{"compound": "ZrGeSi4N8", "space_group": "C2/m", "method": "PET-OMAD-S (machine-learned potential)", "polycrystalline shear modulus in the Voigt-Reuss-Hill approximation [GPa]": 174.6, "Hill-averaged Young's modulus [GPa]": 426.7, "highest phonon frequency at q = 0 for the cell used in the calculation [cm-1]": 910.7}
{"compound": "ordered Sn₁.₅GeSi₀.₅N₄", "space_group": "#6", "method": "SevenNet-0 (machine-learned potential)", "polycrystalline shear modulus in the Voigt-Reuss-Hill approximation [GPa]": 43.67, "Hill-averaged Young's modulus [GPa]": 118.3, "νH": 0.355, "empirically estimated Vickers hardness [GPa]": 6.594}
{"compound": "PdPt₅Ge₃", "space_group": "#38", "method": "MACE-MPA-0 (machine-learned potential)", "polycrystalline shear modulus in the Voigt-Reuss-Hill approximation [GPa]": 32.26, "Hill-averaged Young's modulus [GPa]": 91.51, "νH": 0.418, "longitudinal wave speed cL in a polycrystal [km s⁻¹]": 3.879, "shear sound speed (polycrystalline) [km s⁻¹]": 1.454, "Debye temperature ΘD from the average sound velocity [K]": 196.2}
{"compound": "VMoN2", "space_group": "P3m1", "method": "PET-OMat-S (machine-learned potential)", "polycrystalline shear modulus in the Voigt-Reuss-Hill approximation [GPa]": 229.8, "Hill-averaged Young's modulus [GPa]": 563.6, "c11 [GPa]": 606.8, "c12 [GPa]": 190.8, "c13 [GPa]": 183.2, "c33 [GPa]": 779.2}
{"compound": "Bi₂Cl₅F", "space_group": "#139", "method": "PET-MAD-S 1.6 (machine-learned potential)", "polycrystalline shear modulus in the Voigt-Reuss-Hill approximation [GPa]": 15.14, "Hill-averaged Young's modulus [GPa]": 40.25, "highest phonon frequency at q = 0 for the cell used in the calculation [cm-1]": 386.4, "νH": 0.330}
{"compound": "SbBr3", "space_group": "C2/m", "method": "PBE+D3(BJ)", "polycrystalline shear modulus in the Voigt-Reuss-Hill approximation [GPa]": 6.24, "Hill-averaged Young's modulus [GPa]": 16.00, "νH": 0.281}
{"compound": "ZnSiN₂", "space_group": "#156", "method": "PET-OMat-S (machine-learned potential)", "polycrystalline shear modulus in the Voigt-Reuss-Hill approximation [GPa]": 91.46, "Hill-averaged Young's modulus [GPa]": 231.0, "c11 [GPa]": 294.3, "c12 [GPa]": 111.9, "c13 [GPa]": 73.52, "c33 [GPa]": 354.1}
{"compound": "TaMo₂", "space_group": "#63", "method": "MACE-MPA-0 (machine-learned potential)", "polycrystalline shear modulus in the Voigt-Reuss-Hill approximation [GPa]": 108.8, "Hill-averaged Young's modulus [GPa]": 291.6}
{"compound": "γ-CuI", "space_group": "#216", "method": "GGA-PBEsol", "polycrystalline shear modulus in the Voigt-Reuss-Hill approximation [GPa]": 16.54, "Hill-averaged Young's modulus [GPa]": 44.64, "c11 [GPa]": 62.03, "c12 [GPa]": 43.00, "c44 [GPa]": 23.96, "experiment": "C11 45.1 GPa (sphalerite), C12 30.7 GPa (sphalerite), C44 18.2 GPa (sphalerite)"}
{"compound": "ordered Cd₀.₂₅Mg₀.₇₅S₀.₂₅Te₀.₇₅", "space_group": "#25", "method": "r2SCAN+D4", "polycrystalline shear modulus in the Voigt-Reuss-Hill approximation [GPa]": 15.29, "Hill-averaged Young's modulus [GPa]": 41.06, "νH": 0.342, "longitudinal wave speed cL in a polycrystal [km s⁻¹]": 3.954, "shear sound speed (polycrystalline) [km s⁻¹]": 1.935, "Debye temperature ΘD from the average sound velocity [K]": 207.1}
{"compound": "Sn4S5Se3", "space_group": "R3m", "method": "MACE-MPA-0 (machine-learned potential)", "polycrystalline shear modulus in the Voigt-Reuss-Hill approximation [GPa]": 22.47, "Hill-averaged Young's modulus [GPa]": 55.41, "c11 [GPa]": 69.16, "c12 [GPa]": 20.65, "c13 [GPa]": 14.81, "c33 [GPa]": 72.14}
{"compound": "ordered In₀.₇₅Ga₀.₂₅Sb", "space_group": "#215", "method": "LDA", "remark": "doubtful", "polycrystalline shear modulus in the Voigt-Reuss-Hill approximation [GPa]": 16.13, "Hill-averaged Young's modulus [GPa]": 43.56, "highest phonon frequency at q = 0 for the cell used in the calculation [cm-1]": 190.7, "νH": 0.350, "empirically estimated Vickers hardness [GPa]": 2.435, "longitudinal wave speed cL in a polycrystal [km s⁻¹]": 3.473}